With r²SCAN+U+rVV10, we obtain for WBrCl₂ (Cmcm, no. 63) a magnetization M of 0.00 μB/atom. With HSEsol, we obtain for ordered K₂SbBr₁.₅Cl₄.₅ (P1, no. 1) a magnetization M of 0.00 μB/atom. Calculations on LaCuSiSe4 (I-4) with r²SCAN+rVV10 yield a magnetization M of 0.00 μB/atom. With r2SCAN meta-GGA, we obtain for HfTaVB6 (P63/mmc) a magnetization M of 0.00 μB/atom. With r2SCAN meta-GGA, we obtain for TlAg₅Se₃ (P4/nbm, no. 125) a magnetization M of 0.00 μB/atom. Calculations on HfVW (Imma, no. 74) with DFT (PBE) yield a magnetization M of 0.00 μB/atom. Calculations on GdIr4Sn (F-43m) with r2SCAN meta-GGA yield a magnetization M of 1.05 μB/atom. With r2SCAN meta-GGA, we obtain for Ta₂NiP (Pnma, no. 62) a magnetization M of 0.00 μB/atom.